First-principles data

r2SCAN, of the electrons alone, at long wavelengths run on orthorhombic GeS (Pnma) finished: RI = 3.060, optical anisotropy Δn = 0.127; vs observed: refractive index 3.267 (at 589 nm)
r2SCAN, of the electrons alone, at long wavelengths run on RbGaO2 (Pbca) finished: RI = 1.746, optical anisotropy Δn = 0.006
r2SCAN, of the electrons alone, at long wavelengths run on CuScS2 (P3m1) finished: RI = 3.056, optical anisotropy Δn = 0.003
r2SCAN, of the electrons alone, at long wavelengths run on BaThF6 (P-6m2) finished: RI = 1.620, optical anisotropy Δn = 0.006